DFT results

compound	case	functional	shortest Ir-C distance to the leaving ligand in the reactant [Å]	longest Ir-C distance to the leaving ligand in the reactant [Å]	total Wiberg-Mayer bond order to the leaving ligand	Bader charge on the leaving ligand in the reactant [e]	electronic dissociation energy to unrelaxed fragments [kJ/mol]
gas-phase reaction Ir(EtCp)(cod) → Ir(cod) + EtCp	cod: 1,5-cyclooctadiene	PBE0-D3(BJ)	2.200	2.285	1.24	-0.23	531
gas-phase reaction Ir(allyl)(C2H4)2 → Ir(C2H4)2 + allyl	-	PBE0-D3(BJ)	2.137	2.154	1.36	-0.19	444
gas-phase reaction Ir(acac)(C4H6) → Ir(acac) + butadiene	C4H6: butadiene, acac: acetylacetonato	PBE0-D3(BJ)	2.072	2.098	2.25	-0.18	640